Simulation summary

r2SCAN-L predicts that SnNi2Se3 (0001) (space group P-3m1) (15.2 Å slab) (remark: doubtful: it includes the strain energy of another functional's geometry) has a surface energy per unit area of 0.20 J m⁻².
r2SCAN meta-GGA predicts that Ga2Al2PSb2As (space group Pmm2) has a longitudinal acoustic velocity (polycrystalline average) of 5.165 km s⁻¹, a transverse sound velocity vt of the polycrystalline aggregate of 2.997 km s⁻¹ and a ΘD (elastic) of 337.7 K.